Relaxed structures from a DFT study of these cases:
- a Ge dangling bond (backed by three Ge) with added OH near the interface of Al2O3 on Ge(001)
- a Ge dangling bond (backed by three Ge) near the interface of Al2O3 on Ge(001)

They can include metastable forms and reference structures, such as a clean host or a free molecule. Learned potentials proposed many of the starting structures, and made any amorphous part.

A periodic cell (Al52Ge96H4O91), relaxed in r2SCAN:
243
Lattice="11.3521 0 0 0 11.3521 0 0.9681 0.4424 29.8057" pbc="T T T"
O 8.549 8.741 0.086
Ge 2.078 1.967 0.514
Ge 4.402 4.223 0.492
Ge 5.024 10.577 0.455
Ge 7.502 1.415 0.71
Ge 10.592 4.872 0.735
Ge 1.075 6.534 0.81
Ge 7.467 7.454 0.841
Ge 9.903 9.717 0.871
Ge 3.353 0.325 1.911
Ge 5.982 2.926 1.931
Ge 0.297 3.025 1.915
Ge 3.076 5.73 1.961
Ge 5.834 8.797 2
Ge 8.846 5.848 2.108
Ge 0.248 8.466 2.079
Ge 8.78 0.047 2.213
Ge 1.756 10.115 3.236
Ge 4.465 7.243 3.345
Ge 10.289 1.545 3.401
Ge 7.339 4.404 3.386
Ge 4.639 1.589 3.523
Ge 1.752 4.296 3.472
Ge 10.186 7.225 3.63
Ge 7.335 9.991 3.569
Ge 0.358 0.121 4.797
Ge 8.798 2.959 4.798
Ge 5.925 5.84 4.799
Ge 3.078 8.666 4.78
Ge 5.973 0.115 4.941
Ge 3.151 2.935 4.921
Ge 0.304 5.731 4.885
Ge 8.765 8.626 4.996
Ge 1.726 1.502 6.308
Ge 7.413 1.553 6.299
Ge 10.208 4.34 6.278
Ge 4.545 4.415 6.276
Ge 1.687 7.225 6.258
Ge 7.332 7.181 6.329
Ge 4.505 10.027 6.273
Ge 10.244 10.089 6.274
Ge 8.826 0.129 7.718
Ge 0.269 2.925 7.7
Ge 5.956 2.974 7.688
Ge 3.113 5.815 7.692
Ge 8.783 5.75 7.699
Ge 0.26 8.623 7.691
Ge 5.921 8.627 7.713
Ge 3.114 11.422 7.722
Ge 4.554 1.506 9.107
Ge 1.694 4.364 9.115
Ge 7.372 4.357 9.132
Ge 4.51 7.218 9.133
Ge 10.185 7.188 9.121
Ge 1.666 10.026 9.126
Ge 7.37 10.047 9.123
Ge 10.223 1.533 9.156
Ge 3.088 2.878 10.518
Ge 8.76 2.92 10.547
Ge 5.949 5.801 10.514
Ge 11.618 5.779 10.549
Ge 3.084 8.63 10.535
Ge 8.751 8.591 10.554
Ge 11.622 11.443 10.559
Ge 5.984 11.482 10.571
Ge 4.553 4.308 11.851
Ge 10.179 4.327 11.937
Ge 10.158 10.047 11.946
Ge 4.497 10.06 11.931
Ge 1.693 1.464 12.022
Ge 1.672 7.239 11.972
Ge 7.305 7.2 12.01
Ge 7.405 1.525 12.055
Ge 3.13 5.705 13.217
Ge 11.52 2.836 13.377
Ge 5.957 3.016 13.39
Ge 8.75 5.721 13.352
Ge 5.857 8.686 13.4
Ge 11.605 8.714 13.385
Ge 3.176 11.434 13.48
Ge 8.802 11.395 13.485
Ge 1.668 4.316 14.584
Ge 4.458 7.092 14.701
Ge 10.114 7.269 14.661
Ge 4.67 1.538 14.876
Ge 7.488 4.23 14.902
Ge 7.187 10.149 14.904
Ge 10.257 1.415 15.007
Ge 1.687 10.054 14.958
Ge 11.598 5.798 15.835
Ge 2.934 2.796 16.007
Ge 6.27 6.019 16.013
Ge 2.715 8.119 16.135
Ge 8.539 8.542 16.053
Ge 8.31 2.257 16.22
H 4.235 10.467 16.327
Ge 0.61 0.34 16.57
Ge 6.2 0.521 16.57
O 7.471 7.187 16.707
O 1.347 6.957 16.8
H 10.909 5.047 16.984
O 1.688 1.875 17.062
O 4.7 10.772 17.112
O 9.226 9.379 17.399
O 6.108 3.31 17.546
O 3.353 3.645 17.531
O 3.534 8.499 17.574
O 5.633 5.959 17.708
O 8.798 2.598 17.933
O 6.567 9.2 18.139
O 11.649 11.01 18.117
Al 4.914 4.362 18.186
O 6.331 0.886 18.41
Al 4.788 9.325 18.444
Al 1.779 3.174 18.566
Al 0.972 6.738 18.608
Al 6.57 7.412 18.562
Al 7.122 2.538 18.776
O 1.705 5.105 18.828
O 11.404 3.061 19.024
Al 8.423 9.308 18.991
O 1.239 8.314 19.174
O 10.742 6.175 19.362
O 8.138 7.534 19.398
Al 11.689 9.761 19.404
Al 9.873 2.2 19.557
O 5.109 7.863 19.562
O 4.414 4.724 19.795
O 4.481 10.531 19.769
O 10.079 9.119 19.882
Al 6.144 11.251 19.919
O 8.159 1.755 20.081
O 6.807 3.709 20.1
Al 11.135 4.555 20.1
O 7.759 10.536 20.072
O 2.514 2.997 20.188
Al 2.722 4.902 20.334
Al 9.78 7.394 20.353
O 10.264 0.688 20.597
O 9.674 3.723 20.652
O 1.391 10.701 20.666
Al 3.161 10.538 20.995
O 2.962 6.563 21.053
Al 5.609 4.437 21.168
Al 4.522 7.54 21.181
Al 8.43 0.359 21.314
Al 8.104 3.191 21.346
O 1.064 4.923 21.298
O 6.231 0.596 21.545
Al 11.639 0.427 21.635
O 5.618 6.154 21.626
O 8.787 6.925 21.836
O 11.187 7.349 21.76
Al 2.694 2.407 21.872
Al 1.414 6.573 21.942
O 3.581 9.043 21.916
O 3.457 0.699 21.952
O 4.486 3.37 22.059
O 6.329 8.459 22.167
O 0.956 1.895 22.31
Al 7.076 6.879 22.291
O 8.574 1.79 22.443
O 7.227 4.325 22.427
O 8.425 10.422 22.731
Al 5.037 0.738 22.831
Al 10.032 7.106 23.079
O 11.287 10.879 23.139
Al 6.851 9.7 23.251
O 2.544 3.245 23.518
O 1.785 6.623 23.598
O 5.259 10.489 23.624
Al 3.954 9.175 23.666
Al 4.262 3.492 23.823
Al 0.865 2.687 24.042
O 7.38 6.455 24.003
Al 9.77 10.297 23.97
Al 8.818 1.886 24.143
O 4.883 1.854 24.215
Al 7.1 4.598 24.166
O 9.967 8.488 24.178
O 10.385 5.811 24.265
O 10.272 2.896 24.372
O 4.483 7.731 24.411
O 5.268 4.818 24.533
Al 1.086 10.912 24.529
O 7.373 2.779 24.639
O 2.666 10.06 24.591
Al 12.138 5.917 24.735
O 7.135 9.096 24.946
O 1.302 1.232 25.049
O 9.053 11.654 24.959
O 0.827 4.228 25.195
Al 9.95 4.383 25.392
Al 4.891 6.408 25.422
Al 7.659 7.43 25.439
O 11.258 10.067 25.566
O 8.169 4.729 25.724
Al 10.729 8.27 25.942
Al 5.203 1.481 25.965
O 12.034 6.996 26.137
O 6.6 11.734 26.162
Al 3.275 10.148 26.343
O 3.747 0.592 26.388
Al 7.312 3.252 26.391
O 9.07 7.646 26.449
Al 6.458 9.992 26.374
O 6.331 6.882 26.507
O 2.771 3.106 26.622
Al 2.148 1.444 26.73
O 3.765 5.903 26.699
Al 8.423 11.728 26.708
O 5.629 2.993 26.791
Al 0.925 3.829 26.969
O 2.778 8.519 26.963
O 4.895 9.629 27.002
O 8.471 2.161 27.06
O 10.454 4.021 27.059
O 1.735 10.975 27.223
Al 2.157 6.84 27.265
O 7.964 10.006 27.368
Al 11.301 10.59 27.415
O 10.027 0.412 27.528
O 11.976 2.163 27.519
Al 3.495 4.346 27.577
O 10.741 8.932 27.655
Al 10.163 2.272 27.798
O 1.795 5.086 27.86
Al 9.016 8.688 27.978
Al 6.392 6.826 28.307
Al 3.876 8.624 28.452
O 6.266 5.187 28.902
O 7.998 7.482 28.913
H 5.549 10.534 28.907
O 2.669 1.357 28.982
O 2.532 7.339 28.974
Al 2.154 11.049 28.996
O 5.234 7.783 29.094
H 10.98 5.046 29.165
O 11.784 10.819 29.305
O 3.97 3.776 29.356
O 9.688 2.555 29.496
O 3.293 9.918 29.491
O 7.332 0.739 29.706

A periodic cell (Al52Ge96H4O91), relaxed in r2SCAN:
243
Lattice="11.3521 0 0 0 11.3521 0 0.9681 0.4424 29.8057" pbc="T T T"
O 8.55 8.742 0.084
Ge 2.079 1.968 0.515
Ge 4.403 4.224 0.491
Ge 5.027 10.577 0.456
Ge 7.504 1.415 0.709
Ge 10.595 4.873 0.736
Ge 1.078 6.536 0.809
Ge 7.469 7.455 0.84
Ge 9.905 9.719 0.87
Ge 3.356 0.326 1.912
Ge 5.985 2.927 1.931
Ge 0.3 3.026 1.918
Ge 3.078 5.732 1.962
Ge 5.838 8.798 2.002
Ge 8.848 5.85 2.109
Ge 0.251 8.468 2.078
Ge 8.783 0.049 2.214
Ge 1.759 10.117 3.237
Ge 4.468 7.245 3.347
Ge 10.291 1.546 3.402
Ge 7.342 4.405 3.387
Ge 4.642 1.591 3.524
Ge 1.756 4.298 3.474
Ge 10.189 7.227 3.63
Ge 7.338 9.993 3.571
Ge 0.361 0.123 4.799
Ge 8.801 2.962 4.8
Ge 5.929 5.842 4.801
Ge 3.082 8.669 4.782
Ge 5.976 0.118 4.943
Ge 3.155 2.937 4.923
Ge 0.307 5.734 4.887
Ge 8.769 8.629 4.998
Ge 1.73 1.506 6.311
Ge 7.416 1.555 6.302
Ge 10.211 4.343 6.281
Ge 4.548 4.418 6.278
Ge 1.69 7.229 6.26
Ge 7.337 7.183 6.331
Ge 4.508 10.031 6.277
Ge 10.248 10.092 6.276
Ge 8.83 0.132 7.721
Ge 0.273 2.929 7.704
Ge 5.96 2.976 7.69
Ge 3.117 5.819 7.694
Ge 8.787 5.754 7.704
Ge 0.264 8.626 7.694
Ge 5.926 8.63 7.717
Ge 3.117 11.427 7.728
Ge 4.559 1.512 9.113
Ge 1.699 4.368 9.118
Ge 7.375 4.359 9.136
Ge 4.515 7.22 9.136
Ge 10.191 7.192 9.125
Ge 1.669 10.029 9.13
Ge 7.376 10.049 9.127
Ge 10.227 1.535 9.159
Ge 3.094 2.886 10.524
Ge 5.953 5.802 10.52
Ge 3.088 8.633 10.538
Ge 8.764 2.921 10.551
Ge 11.626 5.784 10.553
Ge 8.758 8.595 10.558
Ge 11.625 11.447 10.566
Ge 5.989 11.485 10.574
Ge 4.556 4.315 11.864
Ge 10.184 4.332 11.937
Ge 4.499 10.066 11.933
Ge 1.704 1.465 12.025
Ge 1.678 7.246 11.979
Ge 7.31 7.205 12.011
Ge 10.163 10.051 11.957
Ge 7.407 1.527 12.061
Ge 3.14 5.721 13.233
Ge 11.528 2.839 13.373
Ge 5.96 3.015 13.399
Ge 8.754 5.723 13.352
Ge 5.854 8.684 13.397
Ge 11.619 8.726 13.396
Ge 3.182 11.436 13.488
Ge 8.802 11.399 13.496
Ge 1.669 4.323 14.582
Ge 4.466 7.113 14.721
Ge 10.125 7.271 14.654
Ge 4.677 1.524 14.882
Ge 7.495 4.228 14.902
Ge 7.189 10.126 14.905
Ge 10.262 1.428 15.008
Ge 1.712 10.061 14.969
Ge 11.608 5.81 15.838
Ge 2.943 2.806 15.998
Ge 6.283 6.02 16.009
Ge 8.554 8.532 16.054
Ge 8.307 2.249 16.217
Ge 2.742 8.156 16.171
Ge 0.61 0.339 16.562
Ge 6.207 0.476 16.559
O 7.503 7.165 16.709
O 1.349 6.973 16.795
H 10.914 5.061 16.986
O 4.676 10.688 17.049
O 1.723 1.854 17.07
H 3.954 11.284 17.284
O 9.23 9.388 17.396
O 6.112 3.321 17.541
O 3.359 3.652 17.526
O 5.641 5.966 17.704
O 3.49 8.425 17.671
O 8.799 2.596 17.93
O 6.555 9.185 18.095
O 11.667 11.004 18.112
Al 4.919 4.372 18.182
O 6.31 0.893 18.402
Al 4.787 9.288 18.436
Al 1.784 3.18 18.561
Al 0.977 6.742 18.6
Al 6.586 7.405 18.554
Al 7.12 2.539 18.768
O 1.71 5.107 18.822
O 11.407 3.061 19.013
Al 8.432 9.309 18.987
O 1.218 8.309 19.198
O 10.743 6.174 19.357
O 8.148 7.54 19.391
Al 11.684 9.765 19.408
Al 9.871 2.199 19.546
O 5.147 7.864 19.58
O 4.458 10.531 19.739
O 4.418 4.726 19.792
O 10.074 9.129 19.889
Al 6.128 11.251 19.904
O 8.156 1.751 20.073
O 6.809 3.708 20.097
Al 11.137 4.556 20.092
O 7.742 10.532 20.054
O 2.517 2.998 20.182
Al 2.726 4.908 20.33
Al 9.789 7.396 20.351
O 10.261 0.685 20.586
O 9.677 3.718 20.645
O 1.388 10.704 20.664
Al 3.155 10.533 20.992
O 2.97 6.566 21.052
Al 5.611 4.432 21.165
Al 4.537 7.539 21.19
Al 8.419 0.355 21.302
Al 8.107 3.187 21.341
O 1.068 4.927 21.29
O 6.22 0.589 21.532
Al 11.634 0.43 21.631
O 5.619 6.144 21.635
O 8.788 6.925 21.83
O 11.186 7.35 21.757
O 3.456 0.696 21.945
Al 2.694 2.406 21.866
Al 1.417 6.578 21.934
O 3.586 9.045 21.913
O 4.49 3.363 22.055
O 6.323 8.449 22.17
O 0.955 1.897 22.304
Al 7.079 6.87 22.291
O 8.569 1.782 22.435
O 7.235 4.322 22.425
O 8.419 10.417 22.72
Al 5.034 0.735 22.825
Al 10.031 7.104 23.075
O 11.283 10.881 23.135
Al 6.847 9.694 23.248
O 2.545 3.244 23.512
O 1.783 6.625 23.591
O 5.258 10.487 23.619
Al 3.953 9.174 23.665
Al 4.264 3.49 23.819
Al 0.865 2.687 24.036
O 7.384 6.451 24.001
Al 9.765 10.294 23.96
Al 8.817 1.882 24.136
O 4.883 1.851 24.21
Al 7.102 4.595 24.163
O 9.965 8.487 24.173
O 10.385 5.809 24.26
O 10.271 2.893 24.364
O 4.482 7.729 24.408
O 5.27 4.815 24.529
Al 1.084 10.911 24.525
O 7.373 2.775 24.635
O 2.665 10.06 24.587
Al 12.138 5.916 24.73
O 7.135 9.093 24.943
O 1.302 1.231 25.043
O 9.052 11.649 24.95
O 0.827 4.227 25.189
Al 9.951 4.38 25.387
Al 4.891 6.405 25.419
Al 7.661 7.428 25.438
O 11.26 10.064 25.563
O 8.17 4.724 25.721
Al 10.73 8.27 25.938
Al 5.204 1.478 25.96
O 12.034 6.995 26.131
O 6.6 11.731 26.157
Al 3.274 10.148 26.341
O 3.747 0.592 26.384
Al 7.313 3.247 26.387
O 9.071 7.644 26.447
Al 6.458 9.989 26.372
O 6.332 6.88 26.504
O 2.771 3.106 26.619
Al 2.148 1.444 26.725
O 3.765 5.902 26.696
Al 8.425 11.725 26.702
O 5.631 2.989 26.786
Al 0.924 3.828 26.964
O 2.776 8.519 26.96
O 4.894 9.628 26.998
O 8.472 2.157 27.055
O 10.454 4.019 27.053
O 1.735 10.976 27.22
Al 2.156 6.84 27.262
O 7.966 10.004 27.364
Al 11.303 10.587 27.412
O 10.029 0.409 27.521
O 11.976 2.162 27.514
Al 3.492 4.347 27.576
O 10.743 8.93 27.653
Al 10.163 2.269 27.793
O 1.793 5.086 27.856
Al 9.017 8.687 27.976
Al 6.394 6.826 28.305
Al 3.876 8.623 28.449
O 6.267 5.187 28.901
O 7.999 7.482 28.912
H 5.551 10.534 28.909
O 2.668 1.358 28.983
O 2.534 7.337 28.971
Al 2.154 11.05 28.994
O 5.236 7.784 29.09
H 10.984 5.045 29.167
O 11.784 10.819 29.302
O 3.97 3.778 29.355
O 9.689 2.552 29.491
O 3.293 9.918 29.487
O 7.334 0.739 29.706

A periodic cell (Al52Ge96H4O91), relaxed in r2SCAN:
243
Lattice="11.3521 0 0 0 11.3521 0 0.9681 0.4424 29.8057" pbc="T T T"
O 8.534 8.735 0.075
Ge 5.016 10.573 0.416
Ge 2.058 1.954 0.513
Ge 4.397 4.228 0.487
Ge 7.478 1.422 0.682
Ge 10.587 4.873 0.724
Ge 1.071 6.534 0.807
Ge 7.461 7.44 0.826
Ge 9.885 9.704 0.87
Ge 3.346 0.311 1.887
Ge 5.969 2.924 1.919
Ge 0.286 3.025 1.909
Ge 3.068 5.729 1.958
Ge 5.823 8.792 1.967
Ge 8.839 5.842 2.097
Ge 0.234 8.46 2.075
Ge 8.765 0.054 2.183
Ge 1.745 10.112 3.219
Ge 4.458 7.247 3.329
Ge 10.272 1.544 3.385
Ge 7.328 4.4 3.37
Ge 4.623 1.584 3.499
Ge 1.746 4.293 3.462
Ge 7.321 9.991 3.536
Ge 10.175 7.218 3.619
Ge 0.345 0.12 4.776
Ge 8.783 2.958 4.784
Ge 5.917 5.839 4.78
Ge 3.067 8.667 4.762
Ge 5.96 0.112 4.909
Ge 3.143 2.928 4.904
Ge 0.296 5.728 4.87
Ge 8.752 8.63 4.97
Ge 1.678 7.225 6.238
Ge 4.495 10.033 6.247
Ge 1.713 1.502 6.288
Ge 7.393 1.543 6.273
Ge 10.196 4.341 6.257
Ge 4.538 4.409 6.256
Ge 7.325 7.182 6.305
Ge 10.232 10.087 6.252
Ge 8.81 0.128 7.69
Ge 0.255 2.927 7.674
Ge 5.948 2.965 7.669
Ge 3.102 5.809 7.665
Ge 8.779 5.757 7.679
Ge 0.249 8.621 7.67
Ge 5.91 8.629 7.68
Ge 3.107 11.426 7.7
Ge 4.53 1.515 9.098
Ge 10.206 1.533 9.119
Ge 7.38 4.343 9.099
Ge 1.675 4.368 9.088
Ge 4.506 7.215 9.093
Ge 10.181 7.191 9.11
Ge 1.663 10.025 9.095
Ge 7.358 10.04 9.094
Ge 3.05 2.892 10.505
Ge 8.775 2.925 10.534
Ge 5.949 5.787 10.454
Ge 11.615 5.779 10.541
Ge 3.071 8.611 10.497
Ge 8.747 8.601 10.534
Ge 11.61 11.45 10.508
Ge 5.973 11.48 10.537
Ge 4.523 4.348 11.801
Ge 4.48 10.045 11.875
Ge 10.162 10.073 11.909
Ge 1.627 1.48 11.998
Ge 7.399 1.525 12.01
Ge 10.211 4.309 11.951
Ge 1.667 7.241 11.967
Ge 7.311 7.158 11.953
Ge 3.135 5.725 13.233
Ge 5.909 3.015 13.291
Ge 8.774 5.713 13.336
Ge 5.834 8.614 13.298
Ge 11.592 8.733 13.353
Ge 3.085 11.397 13.377
Ge 11.5 2.824 13.467
Ge 8.857 11.46 13.452
Ge 1.76 4.278 14.632
Ge 4.599 1.474 14.674
Ge 4.445 7.14 14.725
Ge 10.159 7.252 14.653
Ge 7.287 10.003 14.667
Ge 7.413 4.237 14.816
Ge 1.622 10.111 14.928
Ge 10.074 1.551 15.159
Ge 11.715 5.835 15.82
Ge 6.25 6.026 15.99
Ge 8.581 8.52 16.04
Ge 6.179 0.296 16.078
Ge 3.082 2.771 16.085
Ge 2.76 8.288 16.13
Ge 7.864 2.312 16.397
Ge 0.553 0.414 16.567
O 7.482 7.18 16.664
O 1.442 7.019 16.796
H 10.988 5.138 16.983
O 1.741 1.902 17.076
O 6.318 3.063 17.44
O 9.246 9.403 17.369
O 5.109 11.167 17.392
O 3.588 8.873 17.491
O 3.572 3.523 17.637
O 5.762 5.849 17.718
O 8.703 2.328 18.079
O 6.67 9.181 18.108
O 11.695 11.032 18.112
Al 5.226 4.247 18.387
Al 4.931 9.522 18.377
H 5.343 0.915 18.507
Al 6.597 7.401 18.538
Al 1.83 3.138 18.557
Al 0.985 6.757 18.57
O 1.672 5.073 18.788
Al 7.108 2.5 19.006
O 11.409 3.052 18.989
Al 8.396 9.36 18.957
O 1.247 8.327 19.162
O 5.821 1.285 19.314
O 10.754 6.204 19.333
O 8.158 7.566 19.392
Al 11.699 9.78 19.379
O 5.118 7.889 19.472
Al 9.881 2.22 19.55
O 6.601 3.997 19.74
O 4.358 4.8 19.819
O 10.071 9.176 19.86
O 4.518 10.457 19.905
Al 11.201 4.582 20.029
O 7.755 10.665 20.054
O 2.507 3.002 20.205
Al 2.696 4.929 20.304
Al 9.784 7.436 20.326
Al 6.088 11.21 20.33
O 8.079 1.902 20.38
O 10.273 0.713 20.57
O 9.762 3.743 20.68
O 1.387 10.709 20.679
O 2.929 6.614 20.986
Al 3.138 10.495 21.045
Al 5.623 4.494 21.14
Al 4.493 7.551 21.078
O 1.073 4.961 21.276
Al 8.587 0.327 21.38
Al 11.651 0.445 21.648
Al 8.408 3.144 21.632
O 5.65 6.223 21.621
O 11.179 7.384 21.72
O 8.784 6.974 21.822
Al 2.733 2.407 21.866
Al 1.407 6.623 21.902
O 3.481 0.671 22.004
O 3.556 9.007 21.958
O 6.311 11.581 22.041
O 4.574 3.349 22.056
O 6.335 8.61 22.115
O 0.983 1.906 22.319
O 7.25 4.25 22.335
Al 7.071 7.045 22.266
O 8.844 1.702 22.589
O 8.543 10.376 22.711
Al 4.916 0.617 23.083
Al 10.045 7.114 23.053
Al 6.815 9.9 23.177
O 11.304 10.897 23.152
O 2.588 3.259 23.496
O 1.766 6.682 23.561
Al 3.889 9.071 23.723
Al 4.307 3.484 23.809
O 7.382 6.471 23.943
O 5.131 10.396 23.876
Al 9.804 10.268 24.001
Al 0.913 2.701 24.054
Al 7.121 4.617 24.099
O 10.405 5.796 24.225
O 10.02 8.463 24.181
O 4.843 1.855 24.319
Al 8.884 1.853 24.304
O 10.315 2.909 24.443
O 4.461 7.629 24.41
O 5.314 4.795 24.523
O 7.391 2.788 24.574
O 2.612 10.013 24.621
Al 1.079 10.919 24.555
Al 0.808 5.931 24.707
O 7.161 9.139 24.875
O 9.044 11.586 25.015
O 1.338 1.239 25.055
O 0.895 4.25 25.184
Al 9.954 4.422 25.397
Al 4.914 6.358 25.442
Al 7.654 7.472 25.381
O 11.226 10.083 25.574
O 8.172 4.741 25.672
Al 10.733 8.257 25.938
Al 5.184 1.485 26.064
O 12.043 6.988 26.125
O 6.589 0.391 26.198
Al 7.317 3.265 26.332
Al 6.436 9.985 26.31
O 9.061 7.64 26.415
Al 3.267 10.137 26.351
O 3.737 0.576 26.45
O 6.354 6.885 26.479
O 2.782 3.095 26.661
O 3.783 5.882 26.72
Al 2.139 1.44 26.768
O 5.668 2.999 26.823
Al 8.405 11.692 26.751
O 8.521 2.165 26.922
Al 0.928 3.844 26.959
O 2.772 8.509 26.968
O 4.892 9.605 26.983
O 10.466 4.068 27.054
O 1.706 10.966 27.223
Al 2.159 6.835 27.268
O 7.933 9.972 27.352
Al 11.274 10.582 27.435
O 11.949 2.173 27.492
Al 3.482 4.349 27.612
O 10.729 8.914 27.65
O 9.996 11.755 27.59
Al 10.152 2.288 27.774
O 1.791 5.09 27.869
Al 8.999 8.665 27.954
Al 6.4 6.82 28.285
Al 3.89 8.616 28.443
O 6.244 5.184 28.883
O 8.009 7.451 28.897
H 5.545 10.538 28.865
O 2.624 1.352 28.974
O 2.55 7.329 28.975
Al 2.144 11.03 28.993
O 5.254 7.785 29.081
H 10.974 5.048 29.155
O 11.78 10.793 29.308
O 9.615 2.604 29.442
O 3.961 3.765 29.366
O 3.304 9.916 29.474
O 7.318 0.748 29.659
